DFT results

| crystal | symmetry | system | method | remark | result |
|---|---|---|---|---|---|
| Al4CoFe2 | I4/mmm | neutral cobalt on the aluminum site, supercell of 28 atoms | PBEsol | doubtful: the average over energy may be far from the value at the Fermi level itself, and can even change the other way | D(E) averaged from about 0.4 eV below to about 0.4 eV above EF 0.812 states/eV per atom |
| Y2Sc4AlN7 | R-3m | neutral N vacancy (site 2 of 4), 42-atom cell, from the pure elements | PBEsol | - | formation energy 3.3 eV |